Calculated properties

rhombohedral IrPd₂AgO₆ (space group R3, no. 146) by DFT-PBEsol → theoretical bandgap energy 0.00 eV
orthorhombic InGa₄AsSb₄ (space group Imm2, no. 44), (100) surface plane, 8.7 Å thick by hybrid DFT (HSE06) → theoretical bandgap energy 1.28 eV
tetragonal TaMo₈ (space group I4/mmm, no. 139), (110) surface plane, 6.7 Å thick by hybrid DFT (HSE06) → theoretical bandgap energy 0.00 eV
orthorhombic BaCaHgBi₂ (space group Cmc2₁, no. 36) by HISS+SOC → theoretical bandgap energy 0.00 eV